| Compound | Symmetry | System | Functional | Remark | Result |
|---|---|---|---|---|---|
| AlPd3Pt4 | Fmmm | - | HSE06 | - | computed E_gap 0.00 eV |
| ordered PbSe0.25Te0.75 | Pmmm | V_Pb^{0} center (site 3 of 3), vs. pure elements, 32 atoms/cell | vdW-DF2 | doubtful: it includes the strain energy of another functional's geometry | ΔE_f 1.56 eV |